First-principles data

An O atom (bonded to 2 In and 2 Zn; 3.12 Å from the defect) at an O vacancy (charge 0; the missing O was bonded to 1 In and 2 Zn; nearest metals Zn at 1.4 Å, In at 1.7 Å, Zn at 1.8 Å, In at 3.2 Å and Zn at 3.5 Å) in amorphous phase of InGaZnO$_4$ (270 K/ps quench) was studied in DFT-r2SCAN (remark: not checked against measurements; a learned potential made the glass; the structure isn't a minimum in HSE06; with the core hole its sign may differ), where its initial-state O 1s binding-energy shift (relative to its element's mean in the defect-free film) equals -0.19 eV and its initial-state O 1s binding-energy shift (relative to the same atom without the defect) equals 0.04 eV.